DFT results

| Crystal | Symmetry | Method | Result |
|---|---|---|---|
| ZrTiCoSi2 | I-4m2 | PBEsol | lattice parameter along the a axis 3.758 Å; lattice parameter c 10.59 Å; mass density 5.645 g/cc; nearest-neighbor distance averaged over all atoms 2.461 Å; separation of the closest pair of atoms 2.302 Å |
| CuBe3 | C2/m, monoclinic | LDA | lattice parameter along the a axis 7.852 Å; unit-cell parameter b 2.658 Å; lattice parameter c 7.108 Å |